Simulation summary

- clean Cu(111) single-crystal surface, ordered monolayer of the thiol C10H5F17S (R-SH → RS* + ½ H2, R = 1H,1H,2H,2H-perfluorodecyl), grafting density 2.6 molecules/nm², 1 per simulation cell: optB88-vdW on rev-vdW-DF2 geometries (remark: not checked against measurements; noisy by about 0.05 eV) work function of the bare surface 5.09 eV